DFT results

Task: estimate the r2SCAN+rVV10 result for the band of the bend of OH bonded to Hf and Si (one mode per cell) at the reacting site after the step Hf-O-H* + SiH(NMe2)3 → Hf-O-SiH(NMe2)2* + HNMe2 (earlier: HfCl4 binds at O-H and loses Cl as HCl, then H2O replaces the grafted group's Cl with OH, releasing HCl (three times)) on (101)-oriented alpha-cristobalite SiO2 with 4.9 Q3 Si-OH surface sites per nm² (A_cell = 1.6 nm²) (remark: not checked against measurements; the product may have lower forms).
Answer: infrared intensity I_⊥ (per cell, field perpendicular to the surface plane) 11 km/mol